Calculated properties

[r2SCAN meta-GGA] La4Ga2Sn3Ge3 [C2]: density = 6.666 g/cm³, mean distance to the nearest neighbour = 2.812 Å, lattice constant a = 6.207 Å, lattice constant b = 16.41 Å, lattice constant c = 6.206 Å, β of the conventional cell = 90.50 °
[rVV10] ordered AlTeBr₀.₂₅Cl₀.₂₅I₀.₅ [P1, #1]: density = 3.892 g/cm³, mean distance to the nearest neighbour = 2.477 Å, lattice constant a = 7.665 Å, lattice constant b = 7.667 Å, lattice constant c = 8.183 Å, mean distance from Cl to its nearest neighbour = 2.136 Å
[r2SCAN+D3(BJ)] ordered In₀.₅Ga₀.₅Se₀.₅S₀.₂₅Te₀.₂₅ [Cm, #8]: density = 5.148 g/cm³, mean distance to the nearest neighbour = 2.505 Å, lattice constant a = 16.66 Å, lattice constant b = 3.929 Å, lattice constant c = 6.834 Å, β of the conventional cell = 98.08 °
[DFT (PBEsol)] RhPtIrAl₃ [P4mm, #99]: density = 11.58 g/cm³, mean distance to the nearest neighbour = 2.595 Å, lattice constant a = 2.898 Å, lattice constant c = 9.756 Å, mean distance from the Ir site to its 8 nearest neighbours = 2.592 Å